Ge2NbSn [P3m1]
functional: GGA-PBE
volume: 27.9 Å³ per atom

CuZn6O7 [Imm2]
functional: GGA-PBE
formation energy: -1.26 eV per atom

B3PAs2 [Imm2]
functional: rev-vdW-DF2
volume: 13.2 Å³ per atom

Ga4NSb3 [Amm2]
functional: DFT-LDA
density of states within about 0.2 eV of the Fermi level: 0.313 states/eV per atom

LuNbO4 [P2/c]
functional: AM05
volume: 11.7 Å³ per atom

C4MoSi3 [P3m1]
functional: GFN1-xTB (tight binding)
lowest optical phonon at the zone centre (negative if imaginary): 87.13 cm⁻¹

Cs3Cu8Se6 [C2/m], +1% biaxial strain in the (001) plane, other dimensions held
functional: vdW-DF-cx
remark: doubtful
density of states within about 0.4 eV of the Fermi level: 0.241 states/eV per atom

GeSi2 [Cm]
functional: GFN1-xTB (tight binding)
volume: 22.8 Å³ per atom

Ni2GeSi [Pmn21], -2% biaxial strain in the (010) plane
functional: GGA-PBE
density of states within about 0.2 eV of the Fermi level: 0.309 states/eV per atom
energy relative to the unstrained cell: 6.704 meV/atom
mean in-plane stress, positive in tension: -3.690 GPa

AlGaLu2O6 [R3]
functional: MACE-MPA-0 (machine-learned potential)
shear modulus (Hill average): 79.53 GPa
Young's modulus (Hill average): 208.4 GPa
elastic constant C11: 316.6 GPa
elastic constant C12: 146.8 GPa
elastic constant C13: 118.1 GPa
elastic constant C33: 260.8 GPa

B3LaO6 [C2]
functional: GW (G₀W₀@PBE)
remark: doubtful
theoretical smallest direct gap: 10.17 eV

Ge2SSnTe2 [Cm]
functional: GGA-PBE
electron effective mass: 0.23 electron masses

Ca2CrO6W [P21/c]
functional: PBE+U
magnetic moment: 0.40 μB per atom

BaMg2P2 [P-3m1], +0.75% biaxial strain in the (0001) plane
functional: PET-OMat-S+D3(BJ) (machine-learned potential)
energy relative to the unstrained cell: 0.999 meV/atom
mean in-plane stress, positive in tension: 0.861 GPa

Fe2Pt3Pd3 [P4mm]
functional: r²SCAN
magnetic moment: 1.15 μB per atom

AlInO3 [R3m]
functional: GGA-PBE
lowest optical phonon at the zone centre (negative if imaginary): 176.6 cm⁻¹
mean electronic relative permittivity: 4.030
long-wavelength refractive index (mean over directions): 2.007
birefringence (extraordinary less ordinary index): -0.065